Computed values

At the HSE level, monoclinic niobium oxyphosphate (space group Cc, no. 9) shows a theoretical band gap of 4.82 eV.